Simulation summary

Task: estimate the ωB97M-V without VV10//ωB97X-D3(BJ) result for gaseous Zr(NMe2)3(OSiH3) (name: tris(dimethylamido)(siloxo)zirconium).
Answer: dipole moment 1.84 D

Task: estimate the ωB97X-D3(BJ) result for gaseous Ti(CH3)3I.
Answer: dipole moment 2.23 D

Task: estimate the ωB97X-D3(BJ) result for gaseous WO(SiHCl2)F3.
Answer: dipole moment 0.80 D

Q: What does rev-vdW-DF2 give for gaseous MgC18H40N2Si2, the monomer of Mg2(C9H20NSi)4 (C9H20NSi has SMILES C[Si](C)(C)[N-]C1CCCCC1) (from the crystal with space group P-1, Z = 1 per primitive cell)?
A: The dipole moment is 0.46 D and the lowest harmonic wavenumber is 9 cm-1.